PBEsol run on rhombohedral Zr2WTi2C5 in R-3m, ordered R-3m structure with 0% unlike-atom pairs finished: V/N = 11.0 A^3/atom
LDA run on tetragonal Ta5MoSi2 in P-4m2 (remark: doubtful: it includes the strain energy of another functional's geometry) finished: formation energy from the elements = -0.34 eV per atom
CHGNet 0.3.0 (machine-learned potential) run on BaVAs2O8 in C2/m, +1% biaxial strain in the (001) plane, other dimensions held finished: E_strained − E_unstrained = 1.106 meV per atom, mean biaxial stress (tension positive) = 1.096 GPa
vdW-DF2 run on tetragonal GeCO4 in I-4 (remark: without LO-TO splitting) finished: highest phonon wavenumber at q = 0 (without LO–TO splitting) = 896 cm^-1
LDA run on Na2InH5 in P4/mmm (remark: doubtful: the gap is so narrow that the bands may be crossed or inverted) finished: calculated direct band gap = 0.310 eV
PBEsol run on rhombohedral CdHfO3 in R-3 finished: formation energy from the elements = -2.61 eV per atom
PBEsol run on triclinic InGaB2As4 in P1, (001) in-plane biaxial strain of +1.5%, no out-of-plane cell relaxation finished: E_strained − E_unstrained = 5.236 meV per atom, mean biaxial stress (tension positive) = 2.916 GPa
LDA run on tetragonal Sr4Sb2Se in I4/mmm finished: calculated direct band gap = 0.613 eV
PBEsol run on hexagonal CrV3C2N2 in P-6m2 finished: V/N = 8.6 A^3/atom
PBEsol run on MgCoNi3O8 in R-3m, +1.5% biaxial strain in the (11-20) plane finished: DOS within ~0.4 eV of EF = 0.685 states/eV per atom, E_strained − E_unstrained = 2.976 meV per atom, mean biaxial stress (tension positive) = 3.094 GPa
vdW-DF-C09 run on rhombohedral AgZn4As3 in R-3m finished: DOS within ~0.2 eV of EF = 0.097 states/eV per atom
PBEsol run on monoclinic CaBiSe2Br in C2/m, (001) in-plane biaxial strain of +1.5%, no out-of-plane cell relaxation finished: electron effective mass m* = 0.26 m_0